Calculated properties

We ran SCAN on a neutral O vacancy in a sheet of SrO4Cl2 (28-atom cell, from the pure elements) (remark: doubtful: it includes the strain energy of another functional's geometry) and found that its formation energy is 0.36 eV.
We ran HISS on Sr2MgTeO6 [C2/m] and found that its computed widest gap near the Fermi level is 6.109 eV and its computed gap between filled and empty levels is 6.109 eV.
We ran rev-vdW-DF2 on an ultrathin sheet of Al2B4N5P [R3] (2L) (remark: doubtful) and found that its ionization energy is 5.51 eV.
When neutral H at an interstitial site (H_i) in Sc4BiSe3 [Pmmm] (supercell of 32 atoms) is calculated with DFT-r2SCAN, the density of states within about 0.4 eV of the Fermi level is 0.566 states/eV per atom.
When the (11-20) facet of Ge5SSe3Te [R3m] (5.9 Å thick film) is calculated with HISS, the computed smallest direct gap is 1.482 eV.
When MgRhIn2 [Cmcm] is calculated with MS-PBEl (remark: doubtful: it includes the strain energy of another functional's geometry), the formation energy is -0.37 eV/atom.
When the (001) facet of Y3Cu4Si2 [C2/m] (23.0 Å thick film) is calculated with DFT-r2SCAN (remark: doubtful: the cells may differ in a second way, such as a distortion that only some of them made, so their differences needn't come from the stated change), the work function is 3.04 eV.
When the neutral S vacancy (V_S) (next to 1 Ta and 2 W) in a sheet of Ta2W2MoS10 (supercell of 30 atoms) is calculated with HISS, the computed widest gap near the Fermi level is 1.041 eV and the computed gap between filled and empty levels is 0.337 eV.
When neutral antisite C on the N sublattice (C_N) in cobalt carbodiimide [P63/mmc] (supercell of 32 atoms) is calculated with DFT-PBEsol, the density of states within about 0.4 eV of the Fermi level is 0.425 states/eV per atom.
We ran DFT-PBEsol on the (100) facet of ScRh2Si2 [I4/mmm] (3.9 Å thick film) and found that its density of states within about 0.2 eV of the Fermi level is 0.745 states/eV per atom.
We ran rVV10 on a neutral S vacancy (site 8 of 8) in Hf2ZrTiS8 [P3m1] (36-atom cell, from the pure elements) (remark: doubtful) and found that its formation energy is 4.02 eV.
When Pb on the Ir site (Pb_Ir) in A15 V3Ir (dopant: Pb, 25%) is calculated with PBEsol+DMFT, the largest lasting moment of a d shell in the paramagnet is 0.216 μB and the largest instantaneous moment of a d shell is 1.887 μB.
When LaIrSbO6 [P312] is calculated with r²SCAN+D3(BJ), the density of states within about 0.4 eV of the Fermi level is 0.396 states/eV per atom, the spin polarisation near the Fermi level is -70.91 % and the largest spin moment on one atom is 0.538 μB.
When F on the O site (F_O) (site 2 of 5) in silica [Cmc21] (site fraction 1/16) is calculated with TM, the net spin moment of the cell is 1 μB and the largest spin moment on one atom is 0.154 μB.
We ran PBEsol+DMFT on Hf2TiCrN4 [I-4m2] and found that its largest lasting moment of a d shell in the paramagnet is 2.757 μB and its largest instantaneous moment of a d shell is 3.070 μB.
We ran SCAN+rVV10 on As on the B site (As_B) in wurtzite boron phosphide (site fraction 1/24) (remark: doubtful: it includes the strain energy of another functional's geometry) and found that its substitution energy is 5.04 eV.
When Ta substituting for Hf in HfZr4Zn5 [P4/mmm] (1 in 4) is calculated with DFT-HSE06, the computed gap between filled and empty levels is 0.000 eV.
We ran PET-OMat-S (machine-learned potential) on silver gallium telluride [I-42d] and found that its formation energy is -0.29 eV/atom. Experimentally, AgGaTe2 (I-42d) has a formation enthalpy of -140.2 kJ/mol.
When molybdenum mononitride [P63/mmc] is calculated with PBEsol+SOC, the density of states within about 0.4 eV of the Fermi level is 0.431 states/eV per atom.
We ran DFT-PBEsol on the (10-10) facet of BaNi2Si [P63/mmc] (13.9 Å thick film) and found that its density of states within about 0.2 eV of the Fermi level is 0.739 states/eV per atom.
We ran mBEEF on ScZr2NbC4 [Imma] and found that its computed band gap is 0.00 eV.
When Rb2TeAt6 [I4/m] is calculated with DFT-r2SCAN, the mean electron effective mass is 0.41 m_e.
We ran r²SCAN+SOC on the (100) surface of W2RuPt [I4/mmm] (7.8 Å film) and found that its surface energy is 3.44 J/m2.
We ran DFT-r2SCAN on the (100) facet of FeCoPt2 [I4/mmm] (7.5 Å thick film) (remark: doubtful: it includes the strain energy of another functional's geometry) and found that its surface energy is 2.34 J/m2.